Calculated properties

Calculations on PbMgBr2I2 (Pmm2) with MACE-MPA-0+D3(BJ) (machine-learned potential) (remark: doubtful: it relaxed to a cell whose proportions differ from the given one's by over 8%) yield a V/N of 38.9 Å³ per atom.
With DFT (PBE), we obtain for ordered Mg<sub>0.25</sub>Zn<sub>0.75</sub>O (No. 156) (-2% uniaxial strain along [0001]) a V/N of 12.3 Å³ per atom.